Compound  Space group  Method  Result
La2Al2Pb3Ge  P3m1  SG4  electronic density of states near the Fermi level (within about 0.2 eV) 0.544 states/eV per atom
Ni2VSi  Pmc21  PBEsol  electronic density of states near the Fermi level (within about 0.2 eV) 0.837 states/eV per atom
Eu2MnH6  P-3m1  PBEsol+U+SOC  electronic density of states near the Fermi level (within about 0.2 eV) 0.568 states/eV per atom; maximum local spin moment 6.677 μ_B; maximum magnitude of the site-projected orbital moment 0.035 μ_B
BaLi2Ga  R-3m  r2SCAN  electronic density of states near the Fermi level (within about 0.2 eV) 0.709 states/eV per atom; mean magnitude of the group velocity on the Fermi surface 3.888 10⁵ m/s